Zr2AuBe2 in P4/mbm / the RPA on formation and cohesion (on r2SCAN's orbitals) (remark: from hcp Zr) / RPA energy of formation ΔEf -0.42 eV per atom
CaPd2As in Pnma / the RPA on formation and cohesion (on r2SCAN's orbitals) (remark: from grey As) / RPA energy of formation ΔEf -0.835 eV per atom
Zr2Se3S3 in Pm / the RPA on formation and cohesion (on r2SCAN's orbitals) (remark: from hcp Zr) / RPA energy of formation ΔEf -1.32 eV per atom
AlSi2P in I-42d / the RPA on formation and cohesion (on r2SCAN's orbitals) / RPA energy of formation ΔEf -0.03 eV per atom / E_coh (RPA) 3.91 eV per atom